Calculated properties

epsilon-Fe2N-type ditungsten carbide, +2.4% biaxial strain in (10-10), no Poisson relaxation by DFT-r2SCAN => ⟨d_NN⟩ 2.132 Å, shortest C–X distance (X in the first shell) 2.123 Å, maximum first-shell C–neighbour separation r_max 2.168 Å
CrNbTe4, two-dimensional (2D) nanosheet, biaxial strain ε_∥ = +1% by DFT-PBE => ⟨d_NN⟩ 2.739 Å, thickness between the outermost atoms 3.554 Å, shortest Cr–X distance (X in the first shell) 2.727 Å, maximum first-shell Cr–neighbour separation r_max 2.728 Å
monoclinic Hf4Ti2C3N3 in Pm, monoclinic, +2.25% shear, axes [001] and [010] by DFT-PBE => ⟨d_NN⟩ 2.204 Å, shortest C–X distance (X in the first shell) 2.136 Å, maximum first-shell C–neighbour separation r_max 2.313 Å
copper monotelluride, two-dimensional (2D) nanosheet, biaxial strain ε_∥ = +1.5% by DFT-PBEsol => ⟨d_NN⟩ 2.585 Å, thickness between the outermost atoms 3.757 Å, shortest Cu–X distance (X in the first shell) 2.585 Å, maximum first-shell Cu–neighbour separation r_max 2.675 Å
rhombohedral NbGe2Sb in R3m, rhombohedral, in the VGe2Sb lattice by DFT-r2SCAN => ⟨d_NN⟩ 2.626 Å, Nb-site bond length averaged over the 7 nearest neighbours 2.749 Å
ordered PbS0.5Se0.5, two-dimensional (2D) nanosheet, biaxial strain ε_∥ = +1% by DFT (LDA) => ⟨d_NN⟩ 2.705 Å, thickness between the outermost atoms 2.830 Å, shortest S–X distance (X in the first shell) 2.644 Å, maximum first-shell S–neighbour separation r_max 2.960 Å
W2VS3Se3, two-dimensional (2D) nanosheet by DFT-PBE => ⟨d_NN⟩ 2.433 Å, thickness between the outermost atoms 3.448 Å, lattice parameter along the a axis 3.253 Å, cell length b 16.95 Å, V-site bond length averaged over the 6 nearest neighbours 2.439 Å
cubic lithium tungstate in Fd-3m, cubic, +2.4% biaxial strain in (001), no Poisson relaxation by DFT-PBEsol => ⟨d_NN⟩ 1.894 Å, shortest O–X distance (X in the first shell) 1.799 Å, maximum first-shell O–neighbour separation r_max 1.799 Å